DFT results

Task: estimate the LDA result for an uncharged 180° domain wall in an SnS-type monolayer of GeS (at -2% strain along the armchair axis with the other axis held, started on a row with an upper metal, two walls per 6 cells) (remark: not checked against measurements; the wall may be at a saddle, and functionals differ widely).
Answer: wall energy (negative if stripes are preferred) 34.92 meV/Å and peak polar displacement between the walls as a share of the uniform layer's 0.42

Q: What does PBEsol give for an uncharged 180° domain wall in an NbOI2-type monolayer of NbOClBr (Cl above, Br below) (started between two pairs of chains, two walls per 4 cells) (remark: not checked against measurements; the wall may be at a saddle, and functionals differ widely)?
A: The wall energy (negative if stripes are preferred) is 0.25 meV/Å, the wall width (from the steepest gradient between rows) is 3.9 Å and the peak polar displacement between the walls as a share of the uniform layer's is 1.

Task: estimate the LDA result for uncharged 180° DW, SnS-type monolayer SiS (started on a row with an upper metal, two walls per 6 cells) (remark: not checked against measurements; the wall may be at a saddle, and functionals differ widely).
Answer: wall energy (negative if stripes are preferred) 259.01 meV/Å and peak polar displacement between the walls as a share of the uniform layer's 1.04

Task: estimate the r²SCAN+rVV10 result for an uncharged 180° domain wall in a CuInP2S6-type monolayer of CuInP2Se6 (at +2% biaxial strain, started between two rows of mobile ions, two walls per 4 cells) (remark: not checked against measurements; the wall may be at a saddle, and functionals differ widely).
Answer: wall energy (negative if stripes are preferred) -7.56 meV/Å, wall width (from the steepest gradient between rows) 5.7 Å and peak polar displacement between the walls as a share of the uniform layer's 1.02

Task: estimate the PBEsol result for a monolayer of SnS-type PbGeSe<sub>2</sub> with Ge and Se in the top sublayer and Pb and Se in the bottom sublayer, containing an uncharged 180° domain wall (started on a row with a lower metal, two walls per 10 cells) (remark: not checked against measurements; the wall may be at a saddle, and functionals differ widely).
Answer: wall energy (negative if stripes are preferred) 35.97 meV/Å, wall width (from the steepest gradient between rows) 4.5 Å and peak polar displacement between the walls as a share of the uniform layer's 1.01